Relaxed structures from a DFT study of the step O-H* + HfCl4 → O-HfCl3* + HCl on amorphous HfO2 with 6.7 OH per nm²

They can include metastable forms, forms that only their symmetry keeps from distorting, and reference structures, such as a clean host or a free molecule. Many lattices were held, and may come from another functional. Learned potentials proposed many of the starting structures, and made any amorphous part.

A slab (3 Cl, 13 H, 29 Hf and 63 O atoms), relaxed in r2SCAN+rVV10 with the first 49 atoms held:
108
Lattice="11.0452 0 0 -0.3012 10.8186 0 0 0 25" pbc="T T F"
H 3.936 6.808 4.75
O 4.147 7.473 5.405
H 0.503 1.544 5.771
H 2.618 3.776 5.755
O 1.034 0.885 6.229
O 1.971 3.436 6.377
H 6.892 8.544 6.441
O 1.544 9.102 6.62
O 9.528 8.735 6.816
Hf 3.057 7.979 6.959
H 4.377 10.627 6.97
O 2.018 6.307 7.05
O 4.565 9.685 7.061
Hf -0.088 9.996 7.309
O 6.901 8.257 7.36
O 10.165 4.413 7.5
Hf 2.333 1.742 7.664
O 4.261 1.958 7.666
Hf 1.026 4.792 7.731
H 6.879 6.044 7.708
O 9.872 0.572 8.037
O 6.962 5.309 8.328
O 7.571 2.533 8.501
Hf 8.725 8.243 8.532
O 1.72 0.124 8.682
Hf 5.617 9.168 8.792
O 1.548 3.061 8.88
Hf 8.717 4.309 8.859
O 3.958 7.954 8.867
Hf 5.618 2.347 9.106
O 9.403 6.454 9.139
O 10.53 9.066 9.181
O 5.564 0.263 9.317
Hf 8.797 1.012 9.53
O 0.983 5.385 9.622
O 7.66 9.826 9.586
O 5.046 4.194 9.701
O 6.887 7.56 9.723
O 9.74 2.813 9.966
Hf 6.206 5.764 10.44
O 1.466 8.172 10.411
Hf 0.733 10.249 10.45
Hf -0.152 6.857 10.578
Hf 0.517 3.438 10.67
O 7.726 4.499 10.706
O 4.279 2.079 10.811
Hf 3.387 7.977 10.929
O 5.192 9.052 10.918
O 6.846 1.814 10.953
O 9.953 0.168 11.014
O 0.979 1.476 11.084
O 4.182 6.117 11.081
O 10.29 5.036 11.328
O 2.796 10.178 11.301
Hf 5.161 0.302 11.388
Hf 4.025 4 11.517
O 9.407 8.11 11.539
Hf 7.385 8.689 11.505
O 2.084 3.886 11.901
O 6.791 6.853 12.23
O 6.692 10.453 12.253
Hf 7.469 3.128 12.354
O 5.775 4.269 12.35
O 0.448 9.917 12.475
O 0.402 6.866 12.643
Hf 10.784 1.065 12.733
O 8.851 1.731 13.029
O -0.077 3.156 12.954
O 3.023 8.119 12.995
O 4.437 0.148 13.282
Hf 10.235 5.151 13.311
O 8.278 4.712 13.524
Hf 10.159 8.614 13.488
Hf 2.25 10.095 13.508
H 5.716 4.966 13.623
O 7.916 8.747 13.615
O 1.566 1.233 13.806
O 6.527 1.858 13.781
O 3.179 5.214 13.753
Hf 7.901 0.149 13.91
Hf 1.848 3.335 13.897
O 3.887 2.89 13.994
Hf 7.477 6.628 14.136
Hf 1.915 6.811 14.114
O 9.609 10.524 14.133
O 9.497 6.848 14.304
O 5.8 5.413 14.544
O 0.745 5.048 14.556
O 0.984 8.633 14.591
Hf 4.9 1.374 14.825
O 3.129 10.705 15.439
O 6.57 0.057 15.549
Hf 4.149 4.696 15.538
H 6.007 8.429 15.522
O 6.603 7.706 15.753
O 2.941 6.487 15.909
O 2.355 3.583 15.972
O 5.065 2.869 16.298
H 6.169 10.295 16.317
H 2.632 10.631 16.259
H 1.671 4.107 16.409
Cl 8.151 5.512 16.695
H 3.094 7.019 16.699
H 5.58 2.999 17.099
O 4.932 5.432 17.27
Hf 6.22 6.746 17.604
Cl 4.81 8.741 17.836
Cl 6.972 6.681 19.83

A slab (3 Cl, 13 H, 29 Hf and 63 O atoms), relaxed in rev-vdW-DF2 with the first 49 atoms held:
108
Lattice="11.0452 0 0 -0.3012 10.8186 0 0 0 25" pbc="T T F"
H 3.936 6.808 4.75
O 4.147 7.473 5.405
H 0.503 1.544 5.771
H 2.618 3.776 5.755
O 1.034 0.885 6.229
O 1.971 3.436 6.377
H 6.892 8.544 6.441
O 1.544 9.102 6.62
O 9.528 8.735 6.816
Hf 3.057 7.979 6.959
H 4.377 10.627 6.97
O 2.018 6.307 7.05
O 4.565 9.685 7.061
Hf -0.088 9.996 7.309
O 6.901 8.257 7.36
O 10.165 4.413 7.5
Hf 2.333 1.742 7.664
O 4.261 1.958 7.666
Hf 1.026 4.792 7.731
H 6.879 6.044 7.708
O 9.872 0.572 8.037
O 6.962 5.309 8.328
O 7.571 2.533 8.501
Hf 8.725 8.243 8.532
O 1.72 0.124 8.682
Hf 5.617 9.168 8.792
O 1.548 3.061 8.88
Hf 8.717 4.309 8.859
O 3.958 7.954 8.867
Hf 5.618 2.347 9.106
O 9.403 6.454 9.139
O 10.53 9.066 9.181
O 5.564 0.263 9.317
Hf 8.797 1.012 9.53
O 0.983 5.385 9.622
O 7.66 9.826 9.586
O 5.046 4.194 9.701
O 6.887 7.56 9.723
O 9.74 2.813 9.966
Hf 6.206 5.764 10.44
O 1.466 8.172 10.411
Hf 0.733 10.249 10.45
Hf -0.152 6.857 10.578
Hf 0.517 3.438 10.67
O 7.726 4.499 10.706
O 4.279 2.079 10.811
Hf 3.387 7.977 10.929
O 5.192 9.052 10.918
O 6.846 1.814 10.953
O 9.962 0.165 11.019
O 0.993 1.479 11.095
O 4.172 6.11 11.092
O 10.285 5.035 11.338
O 2.803 10.182 11.311
Hf 5.158 0.3 11.404
Hf 4.018 3.999 11.524
Hf 7.388 8.688 11.52
O 9.408 8.109 11.555
O 2.075 3.9 11.932
O 6.783 6.852 12.25
O 6.693 10.453 12.277
Hf 7.469 3.122 12.372
O 5.765 4.258 12.379
O 0.454 9.908 12.489
O 0.409 6.864 12.664
Hf 10.792 1.062 12.754
O 8.852 1.722 13.043
O -0.081 3.154 12.986
O 3.028 8.114 13.012
O 4.447 0.148 13.316
Hf 10.237 5.15 13.334
O 8.272 4.711 13.548
Hf 10.164 8.611 13.518
Hf 2.256 10.093 13.539
O 7.915 8.746 13.647
H 5.703 4.947 13.661
O 1.575 1.229 13.834
O 6.532 1.86 13.821
O 3.182 5.209 13.808
Hf 7.906 0.143 13.95
Hf 1.849 3.341 13.942
O 3.888 2.885 14.063
Hf 7.47 6.627 14.171
Hf 1.92 6.812 14.153
O 9.621 10.526 14.175
O 9.499 6.845 14.348
O 0.737 5.051 14.606
O 5.796 5.4 14.592
O 0.986 8.64 14.633
Hf 4.909 1.368 14.882
O 3.134 10.687 15.485
O 6.593 0.061 15.613
Hf 4.149 4.695 15.614
H 6.016 8.439 15.598
O 6.612 7.697 15.812
O 2.339 3.58 16.037
O 2.948 6.503 15.964
H 2.62 10.623 16.308
O 5.066 2.856 16.376
H 6.207 10.308 16.404
H 1.644 4.108 16.474
Cl 8.17 5.493 16.743
H 3.096 7.047 16.759
H 5.589 2.978 17.185
O 4.941 5.435 17.349
Hf 6.256 6.737 17.686
Cl 4.885 8.765 17.945
Cl 7.02 6.637 19.914

A slab (3 Cl, 13 H, 29 Hf and 63 O atoms), relaxed in PBEsol with the first 49 atoms held:
108
Lattice="11.0452 0 0 -0.3012 10.8186 0 0 0 25" pbc="T T F"
H 3.936 6.808 4.75
O 4.147 7.473 5.405
H 0.503 1.544 5.771
H 2.618 3.776 5.755
O 1.034 0.885 6.229
O 1.971 3.436 6.377
H 6.892 8.544 6.441
O 1.544 9.102 6.62
O 9.528 8.735 6.816
Hf 3.057 7.979 6.959
H 4.377 10.627 6.97
O 2.018 6.307 7.05
O 4.565 9.685 7.061
Hf -0.088 9.996 7.309
O 6.901 8.257 7.36
O 10.165 4.413 7.5
Hf 2.333 1.742 7.664
O 4.261 1.958 7.666
Hf 1.026 4.792 7.731
H 6.879 6.044 7.708
O 9.872 0.572 8.037
O 6.962 5.309 8.328
O 7.571 2.533 8.501
Hf 8.725 8.243 8.532
O 1.72 0.124 8.682
Hf 5.617 9.168 8.792
O 1.548 3.061 8.88
Hf 8.717 4.309 8.859
O 3.958 7.954 8.867
Hf 5.618 2.347 9.106
O 9.403 6.454 9.139
O 10.53 9.066 9.181
O 5.564 0.263 9.317
Hf 8.797 1.012 9.53
O 0.983 5.385 9.622
O 7.66 9.826 9.586
O 5.046 4.194 9.701
O 6.887 7.56 9.723
O 9.74 2.813 9.966
Hf 6.206 5.764 10.44
O 1.466 8.172 10.411
Hf 0.733 10.249 10.45
Hf -0.152 6.857 10.578
Hf 0.517 3.438 10.67
O 7.726 4.499 10.706
O 4.279 2.079 10.811
Hf 3.387 7.977 10.929
O 5.192 9.052 10.918
O 6.846 1.814 10.953
O 9.96 0.172 11.007
O 0.98 1.477 11.08
O 4.188 6.115 11.083
O 10.291 5.036 11.325
O 2.795 10.174 11.304
Hf 5.168 0.303 11.388
Hf 4.032 3.997 11.523
O 9.41 8.114 11.538
Hf 7.389 8.687 11.503
O 2.089 3.888 11.896
O 6.799 6.851 12.224
O 6.693 10.451 12.252
Hf 7.48 3.124 12.35
O 5.784 4.273 12.365
O 0.445 9.92 12.476
O 0.395 6.867 12.644
Hf 10.787 1.065 12.732
O -0.076 3.158 12.948
O 8.853 1.729 13.037
O 3.015 8.114 12.989
O 4.437 0.145 13.279
Hf 10.24 5.154 13.309
O 8.283 4.71 13.524
Hf 10.154 8.613 13.484
Hf 2.248 10.092 13.503
H 5.732 4.945 13.594
O 7.919 8.745 13.614
O 3.179 5.218 13.744
O 1.567 1.235 13.802
O 6.53 1.855 13.776
Hf 7.9 0.145 13.913
Hf 1.852 3.337 13.89
O 3.893 2.896 13.979
Hf 7.483 6.619 14.132
Hf 1.91 6.814 14.116
O 9.608 10.522 14.132
O 9.504 6.845 14.313
O 5.807 5.413 14.539
O 0.747 5.046 14.559
O 0.986 8.637 14.587
Hf 4.899 1.377 14.817
O 3.124 10.714 15.428
O 6.563 0.057 15.547
Hf 4.154 4.705 15.527
H 6.13 8.474 15.581
O 6.674 7.686 15.772
O 2.939 6.483 15.906
O 2.352 3.597 15.96
H 2.599 10.677 16.246
O 5.043 2.87 16.295
H 1.658 4.164 16.349
H 6.131 10.303 16.336
Cl 8.159 5.468 16.702
H 3.13 7.017 16.7
H 5.551 3.009 17.111
O 4.93 5.446 17.262
Hf 6.262 6.718 17.609
Cl 4.954 8.783 17.831
Cl 6.965 6.622 19.844
